First-principles data

(111) surface of germanium with every outermost atom terminated by a single hydrogen atom, etch step (*Ge)SiBr3 + HCl(g) → *GeH + SiBr3Cl(g) (HCl breaking the last Si-Ge back bond), 1.25 nm² cell; r2SCAN+rVV10; Si-Cl distance at the transition state (a bond that the reaction forms): 2.71 Å; Ge-H distance at the transition state (a bond that the reaction forms): 1.96 Å; scissile Cl–H bond length in the transition structure: 1.77 Å; scissile Si–Ge bond length in the transition structure: 2.91 Å; lower bound on the magnitude of the TS imaginary frequency: 812 cm⁻¹